Computed values

According to WC, orthorhombic Hf3WO8 (space group Pmmm) (remark: doubtful: the average over energy may be far from the value at the Fermi level itself, and can even change the other way) has a density of states within about 0.4 eV of the Fermi level of 0.389 states/eV per atom. According to revPBE+D3(BJ), cubic MgAgInSn (space group F-43m) has a formation energy of 0.01 eV per atom.